Computed values

orthorhombic ThAl in Cmcm, #63, partner: sapphire(0001) / r2SCAN+rVV10 / Wad on sapphire(0001) (r²SCAN+rVV10) 2.05 J/m²